ordered Mg₀.₅Hg₀.₂₅Zn₀.₂₅Se in I4̄2m, #121 was studied in DFT-LDA (remark: without LO-TO splitting), where its highest phonon wavenumber at q = 0 (without LO–TO splitting) equals 299 cm^-1.

CuGeBiTe in R3m was studied in SevenNet-0 (machine-learned potential), where its Hill-averaged shear modulus G_H equals 8.15 GPa, its modulus of elasticity (Hill average) equals 23.10 GPa, its elastic stiffness c11 equals 60.70 GPa, its elastic stiffness c12 equals 42.27 GPa, its elastic stiffness c13 equals 35.72 GPa and its elastic stiffness c33 equals 66.06 GPa.

Within GGA-PBEsol, the W-Ti-Ru-Ni compound WTiRuNi in Pmmm, #47 is found to have a formation enthalpy of -0.17 eV atom⁻¹.

ordered Mg₀.₃₇₅Hg₀.₁₂₅Zn₀.₅Te in P3m1, #156 was studied in PET-MAD-S 1.6 (machine-learned potential), where its volume equals 31.3 A^3/atom.

Within r²SCAN, Mg4Bi2O in I4/mmm is found to have a volume of 20.3 A^3/atom.

Te₄AsP₃I₄ in P3m1, #156 was studied in DSH, where its calculated band-gap energy equals 1.20 eV.

ordered Cd₀.₄Zn₀.₆O in Cm, #8 (uniaxial [100] strain of +2.4%, laterally clamped) was studied in r²SCAN, where its wavenumber of the lowest-lying optical phonon at the Brillouin zone centre (negative if imaginary) equals 59.91 cm^-1.

Within MACE-MPA-0 (machine-learned potential), the Nb-W-Mo compound NbWMo₂ in P4/mmm, #123 is found to have a wavenumber of the lowest-lying optical phonon at the Brillouin zone centre (negative if imaginary) of 145.0 cm^-1.

Within DFT-LDA, L12 ZrAl3 in Pm-3m is found to have a density of states N(E) averaged over approximately E_F ± 0.2 eV of 0.452 states/eV per atom and a ⟨v_F⟩ of 7.172 10⁵ m/s.

Within r²SCAN, LaAgIn3 in I4mm is found to have a resistivity ρ at 300 K of 26.4 μΩ cm.

Ge₆SiC in P3m1, #156 was studied in HSE (remark: without LO-TO splitting), where its highest phonon wavenumber at q = 0 (without LO–TO splitting) equals 657 cm^-1.

Na₂TeI₆ in P3̄1m, #162 was studied in r2SCAN+rVV10, where its volume equals 39.1 A^3/atom.

Within r²SCAN, Co3Al2Ge2 in Immm (-0.5% biaxial strain in the (100) plane) is found to have a unit cell dimension a of 3.876 Å, a unit-cell edge length b of 3.973 Å, a unit-cell edge length c of 11.45 Å, a ρ of 7.082 g/cm3, an average distance from each atom to its closest neighbor of 2.378 Å and a minimum first-shell distance around Al of 2.397 Å.

Within MACE-MPA-0 (machine-learned potential), Pb₆S₅Se in P3̄m1, #164 is found to have a formation enthalpy of -0.55 eV atom⁻¹.

Within GGA-PBEsol, Mg₂Ge₂PBi₃ in C2, #5 ([001], [010] shear strain component = +6.75%) (remark: doubtful: differences from other cells or methods may come from unequal k-meshes, smearings or other settings) is found to have a wavenumber of the lowest-lying optical phonon at the Brillouin zone centre (negative if imaginary) of 28.51 cm^-1.

the Ti-Cu compound TiCu₂ in P6/mmm, #191 was studied in MACE-MPA-0 (machine-learned potential), where its B_0 equals 147 GPa.

Mg5Se2STe2 in Cm was studied in MS0, where its hole eff. mass (directional harmonic avg.) equals 0.641 m_e and its energy relative to the composition-weighted average of Mg₅Se₃Te₂ and Mg₅S₃Te₂ in their Imm2 forms equals 1.703 meV per atom.

Within rVV10, chromium(VI) fluoride (CrF₆) in R3̄, #148 (P = 2 GPa) is found to have a calculated band-gap energy of 1.72 eV.

calcium fluorotitanate (CaTiF₆) in Fm3̄m, #225 was studied in PBE0-1/3, where its calculated band-gap energy equals 8.89 eV.

Within GGA-PBEsol, FePt2Ni in P4/mmm is found to have a volume of 13.2 A^3/atom.

ordered CdAs₁.₂₅P₀.₇₅ in P2, #3 was studied in r²SCAN, where its Hill-averaged shear modulus G_H equals 24.35 GPa, its modulus of elasticity (Hill average) equals 62.35 GPa, its maximum zone-centre vibrational frequency of the computational cell equals 371.4 cm^-1, its energy relative to the composition-weighted average of CdAs₂ and CdP₂ in their I4122 forms equals 18.09 meV per atom, its Poisson's ratio ν_H in the Hill approximation equals 0.280 and its polycrystalline longitudinal elastic wave velocity v_l equals 3.906 km s⁻¹.

Within vdW-DF2, Ba₂HFBr₂ in P4̄m2, #115 (remark: without LO-TO splitting) is found to have a highest phonon wavenumber at q = 0 (without LO–TO splitting) of 789 cm^-1.

AuAs in Cmcm was studied in r²SCAN, where its B_0 equals 84 GPa.

Within PET-MAD-S 1.6 (machine-learned potential), PdTeSe in P3m1, #156 is found to have a formation enthalpy of -0.34 eV atom⁻¹.